Computed values

Q: What does MACE-MPA-0 (machine-learned potential) give for Pb₅MgSe₃Te₃ [No. 156] (remark: without LO-TO splitting)?
A: The top zone-centre optical mode is 206 cm^-1.

Q: What does WC give for Mg₂GaVO₆ [No. 146]?
A: The average volume per atom is 10.1 Å³/atom.